DFT results

amorphous Ru50Ti50 with one Ti atom replaced by Ge, mean over sites / PBEsol on r2SCAN geometries (remark: the same calculation in r2SCAN missed its lab check; a learned potential made the glass; only 1 site gave a value; sites were chosen for an easy hop of the host's atom) / vacancy-hop activation energy relative to Ti self-diffusion (migration barrier difference minus binding energy) -0.25 eV
amorphous Ti42Si8N50 with one Ti atom replaced by Pt, mean over sites / PBEsol on r2SCAN geometries (remark: not checked against measurements; a learned potential made the glass; some hops don't start from their lowest state; other atoms move most in some hops; some hops differ from the host atom's; only 2 sites gave a value; sites were chosen for an easy hop of the host's atom) / vacancy-hop activation energy relative to Ti self-diffusion (migration barrier difference minus binding energy) 0.03 eV
Pd on Ti's site in amorphous TiB2, mean over sites / r²SCAN (remark: not checked against measurements; a learned potential made the glass; some hops end in hardly any well; some hops differ from the host atom's; sites were chosen for an easy hop of the host's atom) / vacancy-hop activation energy relative to Ti self-diffusion (migration barrier difference minus binding energy) -1.00 eV